{"formula": "CdSnTe2", "sg": "P4/mmm", "xc": "DFT-r2SCAN", "remark": "doubtful", "ΔH_mix relative to SnTe (Fm-3m) and CdTe (Fm-3m) [meV per atom]": -6.691}